MgCo3O4 in No. 25, at p = 10 GPa
functional: DFT-PBE
remark: doubtful
volume: 10.4 Å³/atom